Simulation summary

Within r²SCAN+rVV10, the strontium nitride SrN2 in I4/mmm, no. 139 is found to have a volume of 15 Å³ per atom. the yttrium aluminum silicide YAl3Si in P3m1, no. 156 was studied in DFT (PBE), where its volume equals 21 Å³ per atom.